additional copper atom in the amorphous Ti$_{37}$Al$_{27}$C$_{36}$ matrix, relaxed from the largest voids, mean over sites by r²SCAN (remark: this method missed its lab check; a learned potential made the glass; an estimate, as the glass settled further at some sites; other atoms move most in some hops; single hops understate the barrier to diffusion) -> solution energy at the saddle point of the lowest-barrier hop, relative to bulk Cu 0.95 eV
additional beryllium atom in the amorphous Ni$_{60}$Nb$_{40}$ matrix, relaxed from the largest voids, mean over sites by PBEsol on r²SCAN geometries (remark: not checked against measurements; a learned potential made the glass; other atoms move most in some hops) -> solution energy at the saddle point of the lowest-barrier hop, relative to bulk Be 0.79 eV